Simulation summary

Formula, Symmetry, Method, Remark, CdO–ZnO mixing energy (Fm3̄m endmembers as reference) [meV atom⁻¹]
ZnCdO2, P4/mmm, DFT (PBEsol), doubtful: the cell and its end members may not have kept one structure, 109.0
Zn₃CdO₄, Pm3̄m, DFT (PBEsol), doubtful: the cell and its end members may not have kept one structure, 94.29